First-principles data

tetragonal Fe3Co4Ga [P4/mmm, no. 123], (100) face by r²SCAN -> E_ads(H) from r2SCAN -0.72 eV, E_ads(S) from r2SCAN -2.64 eV, hydrogen adsorption energy minus sulfur adsorption energy with the r2SCAN meta-GGA functional 1.92 eV